| formula | symmetry | case | functional | remark | result |
|---|---|---|---|---|---|
| LaPdGa | P-62m | (10-10) surface, 18.6 Å film | r2SCAN+rVV10+SOC | doubtful: it includes the strain energy of another functional's geometry | specific surface energy 1.33 J/m2 |
| tetragonal Sc2Zr2BiAs | I4mm, No. 107 | Pb_Bi defect, substitution level 1/5 | PET-OMat-S (machine-learned potential) | - | ΔE_sub 0.39 eV |